CFKO3Sr(11-20) slab (P-6m2), 13.1 Å thick film | PBE+D3(BJ) | ionisation energy: 5.42 eV
S2SnTa (P6_3/mmc), neutral Ta interstitial (Ta_{i}), 32-atom host supercell, chemical potentials taken from the elemental phases | DFT (PBEsol) | formation enthalpy: 1.21 eV
Mg4SiGe (P4/mmm) | DFT (PBE) | calculated electronic gap between occupied and empty levels: 0.062 eV
germanium-III, neutral vacancy (VGe) (site 1 of 2), 24-atom host supercell, chemical potentials taken from the elemental phases | DFT (LDA) (remark: doubtful: it includes the strain energy of another functional's geometry) | formation enthalpy: 2.22 eV
ordered Sc0.5Ga0.5N(10-10) slab (R-3m), 5.4 Å thick film | DFT (LDA) (remark: doubtful: it includes the strain energy of another functional's geometry) | surface formation energy: 1.81 J m⁻²
In2PAs (R3m), neutral As-on-In antisite (next to 1 As and 3 P), 32-atom cell, from the pure elements | DFT (PBE) | formation enthalpy: 1.66 eV
S6Sn2Zr, neutral Sn-site vacancy (VSn) in a sheet, 27-atom host supercell, chemical potentials taken from the elemental phases | SCAN (remark: doubtful: it includes the strain energy of another functional's geometry) | formation enthalpy: 3.31 eV
Al4CuRh(100) slab (I422), 12.1 Å thick film | PET-OMAD-S (machine-learned potential) | surface formation energy: 1.68 J m⁻²
MgPbSeTe (R3m) | DFT (PBE) | calculated widest band gap in the vicinity of the Fermi level: 0.628 eV | calculated electronic gap between occupied and empty levels: 0.628 eV
TlAlSSe (R3m), neutral Se vacancy, 28-atom cell, from the pure elements | WC (remark: doubtful: it includes the strain energy of another functional's geometry) | formation enthalpy: 1.82 eV
C5Hf2Ta3(110) slab (I4/mmm), 6.8 Å thick film | DFT (PBE) | average nearest-neighbor distance ⟨dNN⟩: 2.197 Å | vertical distance between the film's topmost and bottommost nuclei: 4.698 Å | shortest interatomic distance d_min: 2.074 Å
ordered Hf0.5Zr0.5(11-20) slab (P-6m2), 6.4 Å thick film | DFT (PBE) | surface formation energy: 1.76 J m⁻²